MACE-MPA-0 (machine-learned potential) gives the (110) face of cubic CoNiSi [No. 216] (5.7 Å slab) a surface energy of 1.5 J/m².
PBEsol predicts that the (100) face of gamma-TaNO (12.4 Å slab) has a surface energy of 1.0 J/m².
vdW-DF-cx predicts that the (100) face of tetragonal MgPbO2 [No. 129] (8.0 Å slab) (remark: doubtful: it includes the strain energy of another functional's geometry) has a surface energy of 1.1 J/m².
SCAN predicts that the (11-20) face of hexagonal Cs6O2ICl [No. 187] (12.2 Å slab) (remark: doubtful: it includes the strain energy of another functional's geometry) has a surface energy of 0.1 J/m².
PBEsol predicts that the (010) face of orthorhombic Al3AsSb2 [No. 44] (19.0 Å slab) (remark: doubtful: it includes the strain energy of another functional's geometry) has a surface energy of 0.6 J/m².
PBE predicts that the (11-20) surface of hcp Ru [P63/mmc] (4.1 Å film) has a surface energy of 3.1 J/m².
SevenNet-0 (machine-learned potential) predicts that the (100) surface of PtNiSi2 [Pmn21] (5.3 Å film) has a surface energy of 1.1 J/m².
PBE predicts that the (010) surface of SrVN2 [P21/c] (3.7 Å film) (remark: doubtful: it includes the strain energy of another functional's geometry) has a surface energy of 0.9 J/m².
LDA predicts that the (100) face of monoclinic NaLaCd4P4 [No. 10] (7.0 Å slab) (remark: doubtful: it includes the strain energy of another functional's geometry) has a surface energy of 0.6 J/m².
PBE gives the (100) surface of Zn5S2Se2Te [I-4m2] (6.1 Å film) a surface energy of 0.3 J/m².
MACE-MPA-0 (machine-learned potential) predicts that the (010) face of monoclinic Ge2Sb2Te5 (GST) [No. 8] (9.0 Å slab) has a surface energy of 0.1 J/m².
PBE gives the (100) face of monoclinic CoCu [No. 12] (12.3 Å slab) a surface energy of 1.5 J/m².
r2SCAN gives the (11-20) face of rhombohedral FePd (iron palladium) [No. 166] (9.5 Å slab) (remark: doubtful: it includes the strain energy of another functional's geometry) a surface energy of 1.8 J/m².
PBE gives the (001) face of monoclinic FeAsS (iron arsenic sulfide) [No. 14] (10.5 Å slab) (remark: doubtful: it includes the strain energy of another functional's geometry) a surface energy of 1.3 J/m².
r2SCAN+D4 predicts that the (11-20) face of rhombohedral Cd5S3Se2 [No. 166] (4.0 Å slab) (remark: doubtful: it includes the strain energy of another functional's geometry) has a surface energy of 0.6 J/m².
PET-OMat-S (machine-learned potential) predicts that the (010) surface of AuCuSb [Pmm2] (6.3 Å film) has a surface energy of 0.6 J/m².
LDA predicts that the (010) face of MnP-type platinum silicide (3.6 Å slab) (remark: doubtful: it includes the strain energy of another functional's geometry) has a surface energy of 1.6 J/m².
PET-MAD-S 1.6 (machine-learned potential) gives the (101) face of tetragonal RuNiSi4 [No. 123] (12.8 Å slab) a surface energy of 1.1 J/m².
PBEsol gives the (111) face of cubic rubidium selenide (4.6 Å slab) a surface energy of 0.2 J/m².
PBEsol gives the (010) face of orthorhombic VCrAs2 [No. 26] (12.3 Å slab) a surface energy of 2.4 J/m².
LDA predicts that the (11-20) face of rhombohedral TiAlO3 [No. 161] (7.4 Å slab) has a surface energy of 1.8 J/m².
PBEsol predicts that the (110) face of monoclinic CaV2O6 (calcium metavanadate) [No. 12] (6.8 Å slab) has a surface energy of 0.5 J/m².
PBE gives the (100) face of monoclinic HfZrSi2 [No. 11] (10.6 Å slab) a surface energy of 1.8 J/m².
SevenNet-l3i5 (machine-learned potential) gives the (11-20) face of trigonal In2GaSbAs2 [No. 156] (6.6 Å slab) a surface energy of 0.4 J/m².